- orthorhombic SrO4Br2 (space group Ccce): r2SCAN+rVV10 (remark: doubtful: it includes the strain energy of another functional's geometry) energy of formation -1.01 eV/atom
- tetragonal NaGaGeO4 (space group I-4): SCAN+rVV10 energy of formation -2.01 eV/atom
- tetragonal KTlH2F4 (space group I422): mBEEF energy of formation -2.11 eV/atom
- Ag2Ga2STe3 (space group P3m1): BEEF-vdW energy of formation -0.06 eV/atom
- orthorhombic Ge3Si2C3 (space group Fmm2): TM (remark: doubtful: the cell isn't fully relaxed) energy of formation 0.25 eV/atom
- hexagonal Ti4AuInC2 (space group P-6m2): MS2 energy of formation -0.72 eV/atom
- tetragonal Ag5Cu (space group P4/mmm): r²SCAN energy of formation 0.05 eV/atom
- LiAlI4 (space group I-4): GGA-PBEsol energy of formation -1.05 eV/atom
- orthorhombic Mg2Cd2SeTe3 (space group Fmm2): PET-OMAD-S (machine-learned potential) energy of formation -0.66 eV/atom
- orthorhombic Ga2Sc2BN5 (space group Imm2): HSE energy of formation -0.80 eV/atom
- tetragonal NbVBr6 (space group I4/mmm): r²SCAN energy of formation -1.05 eV/atom
- orthorhombic Mg4Sc4ZnAg (space group Cmmm): DFT-LDA (remark: doubtful: it includes the strain energy of another functional's geometry) energy of formation -0.12 eV/atom
- orthorhombic SnPtSe4 (space group Imma): r2SCAN+rVV10 energy of formation -0.45 eV/atom
- tetragonal Mn2FeOsSi8 (space group I4/mmm): DFT-LDA (remark: doubtful: it includes the strain energy of another functional's geometry) energy of formation -0.40 eV/atom
- orthorhombic TaVGe2Si2 (space group Amm2): PET-MAD-S 1.6 (machine-learned potential) energy of formation -0.18 eV/atom
- triclinic NbTe2IBr (space group P-1): rVV10 energy of formation -0.63 eV/atom
- rhombohedral Ti3N (space group R-3c): PET-MAD-S 1.6 (machine-learned potential) energy of formation -1.09 eV/atom
- rhombohedral CaIn2SnO6 (space group R3): r2SCAN+D3(BJ) (remark: doubtful: it includes the strain energy of another functional's geometry) energy of formation -2.19 eV/atom
- orthorhombic HgZn3SeTe3 (space group Amm2): DFT-LDA (remark: doubtful: it includes the strain energy of another functional's geometry) energy of formation -0.33 eV/atom
- orthorhombic MgOsO4 (space group Pnc2): GGA-PBEsol energy of formation -1.62 eV/atom
- trigonal In2AlP2Sb (space group P3m1): MACE-MPA-0 (machine-learned potential) energy of formation -0.18 eV/atom
- orthorhombic Ag2CdSnS2Se2 (space group Fmm2): GGA-PBEsol energy of formation -0.32 eV/atom
- ScAgSe2 (space group P2/m): GGA-PBEsol energy of formation -1.06 eV/atom
- trigonal Y2Zn6Sn (space group P-3m1): PET-MAD-S 1.6 (machine-learned potential) energy of formation -0.40 eV/atom